Simulation summary

[r2SCAN and r2SCAN+rVV10] In2ZrF6 [C2/m] (remark: has imaginary modes): low-frequency dielectric constant = 22.9
[r2SCAN+rVV10 and HSE06] Ag(O2)F [Cmcm]: low-frequency dielectric constant = 7.2